{"formula": "amorphous Si2N2O with 1.7 NH2, 3.4 OH and 3.4 NH per nm²", "case": "reaction N-H* + MoF6 → N-MoF5* + HF, 1.18 nm² cell", "xc": "HSE06-D3(BJ)//r2SCAN+rVV10", "remark": "not checked against measurements; its edge-sharing tetrahedra may be unusually reactive; one patch of a glass that a learned potential made; other bonds change too; the slab has a lower form", "reaction energy (from the separated reactants to the separated products) [eV]": -0.18}
{"formula": "amorphous In-Zn mixed oxide with a molar In-to-Zn ratio of 2:1", "case": "In atom (neighbours O at 2.07, 2.15, 2.20, 2.20, 2.24 and 2.29 Å; nearest metal In at 3.00 Å; 3.66 Å from the defect) at an O vacancy (charge +1; the missing O was bonded to 2 In and 2 Zn; nearest metals In at 1.8 Å, Zn at 2.3 Å, Zn at 2.6 Å, In at 2.6 Å and Zn at 3.3 Å)", "xc": "r2SCAN", "remark": "not checked against measurements; a learned potential made the glass; it may ionize in a larger cell; this method's Ga and In couplings were 30 to 70% too small in two measured radicals; the isotropic part lacks core polarization; this form is never the stable one in HSE06", "isotropic ¹¹⁵In hyperfine coupling [MHz]": 117, "principal ¹¹⁵In hyperfine value (smallest in size) [MHz]": 113, "principal ¹¹⁵In hyperfine value (middle in size) [MHz]": 113, "principal ¹¹⁵In hyperfine value (largest in size) [MHz]": 125}
{"formula": "CO adsorbed on bare Pd(111)", "case": "coverage 0.95 per nm², intact", "xc": "rev-vdW-DF2", "shortest bond from adsorbate C to surface Pd [Å]": 2.06}
{"formula": "Ce-alloyed polar Pca2₁ HfO₂ with Ce on 6.25% of cation sites", "case": "(111) thin film, in-plane biaxial strain -2%, one Hf₃₀Ce₂O₆₄ quasirandom supercell, homogeneous ferroelectric switching along the polar/spacer layer-exchange path", "xc": "LDA", "remark": "the same calculation in r2SCAN+rVV10 missed its lab check; real films switch at far lower fields", "intrinsic coercive field from the path's steepest slope (forward) [MV/cm]": 12.7, "intrinsic coercive field from the path's steepest slope (backward) [MV/cm]": 12.7}